SnGeSi2O8 (Cmm2)
functional: HSE06
bulk modulus: 264 GPa

Cr₂Mn₃Al (No. 123), at 10 GPa
functional: MVS
theoretical band gap: 0.0 eV